revTPSS gives Ba2O6PbZr (space group Fm-3m) a lowest optical phonon frequency at Γ (imaginary shown as negative) of -71.14 cm⁻¹.
PBEsol gives Ga3O6Sc (space group Cm) an atomic volume of 11 A^3/atom.
EAM (force field) gives Fe4CoPd2Ni (space group R3m) a GH of 51.95 GPa, a Young's modulus (Voigt–Reuss–Hill average) of 141.4 GPa, a second-order elastic constant C11 of 275.4 GPa, a second-order elastic constant C12 of 127.9 GPa, a second-order elastic constant C13 of 102.7 GPa and a second-order elastic constant C33 of 309.6 GPa.
revPBE+D4 gives MgS2 (space group P63/mmc) (remark: doubtful) a low-frequency dielectric constant of 9.